Calculated properties

## an extra Cl atom in amorphous Ti42Si8N50, in one cell, at the most stable site, with nearby atoms Ti 2.45, Ti 2.47, Ti 2.49, N 2.73, N 2.75, N 2.77, Ti 3.01 Å away, without zero-point energy
RPBE on rescaled r2SCAN geometries results
remark: not checked against measurements; a most stable site has a host atom moved to another place, and a lower one may have been missed; a learned potential made the glass
solution energy at the most stable site (per atom, from Cl2 gas): -0.48 eV

## added nitrogen atom in amorphous Ti₄₂Si₈N₅₀, in one cell, at the most stable site, with nearby atoms Si 1.72, Ti 2.09, Ti 2.12, Ti 2.27, Ti 2.60 Å away, without zero-point energy
DFT-r2SCAN results
remark: not checked against measurements; the glass itself settled at a site, which makes this unsure; a learned potential made the glass
solution energy at the most stable site (per atom, from N2 gas): -2.26 eV